r2SCAN+rVV10 gives the band of the rock of CH3 bonded to N (the highest in wavenumber of 3 such; 3 modes per cell) at the reacting site after the step O-H* + Mo(NMe2)4 → O-Mo(NMe2)3* + HNMe2 on α-cristobalite SiO₂(101) with a single-silanol density of 4.9 nm⁻² (cell area 1.6 nm²) (remark: not checked against measurements; the product may have lower forms) an out-of-plane IR intensity per cell of 2.7 km/mol. rev-vdW-DF2 gives the band of the C-H stretch of CH2 bonded to two Mo and N (the higher in wavenumber of 2 such; one mode per cell) at the reacting site after the step NMe2* → MeN=CH2* + H* (earlier: NMe2 is adsorbed alone) on uncovered (110) face of molybdenum (cell area 1.1 nm²) (remark: not checked against measurements; the product may have lower forms) an out-of-plane IR intensity per cell of 0.4 km/mol. DFT-PBEsol predicts that the band of the Ga-O stretch of OH bonded to Ga (the lower in wavenumber of 2 such; one mode per cell) at the reacting site before the step O-GaMe2* + H2O → O-GaMe(OH)* + CH4 (earlier: GaMe3 binds at O-H and loses Me as CH4) on amorphous InGaZnO₄ surface carrying 6.9 × 10¹⁴ OH/cm² (cell area 1.2 nm²) (remark: not checked against measurements; one small patch, and a learned potential made the glass; noisy force constants; rough, from few k-points) has an IR intensity per cell summed over both in-plane directions of 14 km/mol. DFT-PBEsol predicts that the band of the rock of NH2 bonded to Si (mixed with the twist of NH2 bonded to Hf and Si; the higher in wavenumber of 2 such; one mode per cell) at the reacting site after the step N-H* + N-Hf(NH2)3* → (N)2Hf(NH2)2* + NH3 (earlier: HfCl4 binds at N-H and loses Cl as HCl, then NH3 replaces the grafted group's Cl with NH2, releasing HCl (three times)) on NH₂/NH-terminated β-Si₃N₄(0001) (6.0 NH₂ nm⁻², 6.0 NH nm⁻²) (cell area 1.5 nm²) (remark: not checked against measurements; the product may have lower forms) has an out-of-plane IR intensity per cell of 1.2 km/mol. rev-vdW-DF2 gives the band of the symmetric C-H stretch of CH3 bonded to Si (3 modes per cell) at the reacting site after the step N-H* + SiMe3(NMe2) → N-SiMe3* + HNMe2 on GaN(10-10), with one NH2 on each top Ga and one H on each top N (1.0 nm² cell) (remark: not checked against measurements; the product may have lower forms) an out-of-plane IR intensity per cell of 4.7 km/mol. r2SCAN+rVV10 predicts that the band of the symmetric B-H stretch of BH2 bonded to B (one mode per cell) at the reacting site after the step Si-H* + B2H6 → Si-B2H5* + H2 on Si(100)-(2×1)-H phase with all dimers doubly occupied as H–Si–Si–H (cell area 1.2 nm²) (remark: not checked against measurements; the product may have lower forms) has an out-of-plane IR intensity per cell of 0.6 km/mol. rev-vdW-DF2 gives the band of the antisymmetric Hf-O stretch of O bonded to three Hf (mixed with the antisymmetric Hf-O stretch of O bonded to two Hf; skeletal bend at Hf bonded to seven O; one mode per cell) at the reacting site after the step (O)2HfCl2* + H2O → (O)2HfCl(OH)* + HCl (earlier: HfCl4 binds at O-H and loses Cl as HCl, then the grafted group loses Cl as HCl to another O-H) on hydroxylated (-111) surface of monoclinic HfO₂ with 2.3 terminal OH/nm² and 2.3 bridging OH/nm² (cell area 1.3 nm²) (remark: not checked against measurements; the product may have lower forms) an out-of-plane IR intensity per cell of 210 km/mol. rev-vdW-DF2 predicts that the band of the bend of CH bonded to two C and Cu (the 5th highest in wavenumber of 8 such; one mode per cell) at the reacting site after the step RuCp2 → Ru(C5H5)* + C5H5* on uncovered (111) face of copper (cell area 0.9 nm²) (remark: not checked against measurements; the product may have lower forms) has an out-of-plane IR intensity per cell of 0.0 km/mol. rev-vdW-DF2 gives the band of the Co-C stretch of C bonded to Co, O and three Ru (one mode per cell) at the reacting site after the step CoCp(CO)2 → Co(C5H5)(CO)* + CO* on uncovered (0001) face of ruthenium (cell area 1.0 nm²) (remark: not checked against measurements; the product may have lower forms) an out-of-plane IR intensity per cell of 9.8 km/mol. r2SCAN+rVV10 predicts that the band of the up-and-down vibration of H bonded to three Rh (4 modes per cell) at the reacting site after the step SiH3* → SiH2* + H* (earlier: SiH4 dissociates at its bond to H) on uncovered (111) face of rhodium (cell area 1.0 nm²) (remark: not checked against measurements; two H had left the Si atom beforehand, which the equation doesn't show; the product may have lower forms) has an out-of-plane IR intensity per cell of 0.7 km/mol. r2SCAN+rVV10 gives the band of the bend of OH bonded to Al and Hf (the higher in wavenumber of 2 such; one mode per cell) at the reacting site after the step O-H* + HfCl4 → O-HfCl3* + HCl on hydroxylated α-Al2O3(1-102), with 4.1 terminal OH and 4.1 bridging OH per nm² (1.2 nm² cell) (remark: not checked against measurements; the product may have lower forms) an out-of-plane IR intensity per cell of 34 km/mol.